Calculated properties

Compound  Space group  System  Functional  Calculated smallest direct gap [eV]
ordered Ga<sub>0.5</sub>Al<sub>0.5</sub>Sb(100) surface  Pmn2<sub>1</sub>, orthorhombic  4.3 Å film  PBEsol  1.380